Computed values

At the BEEF-vdW level, TiCoGa$_5$ (P4/mmm) shows a cell volume per atom of 15.7 Å³ per atom. According to DFT-r2SCAN, Ni$_5$Pt$_3$ (R$\bar{3}$m) has a cell volume per atom of 12.8 Å³ per atom.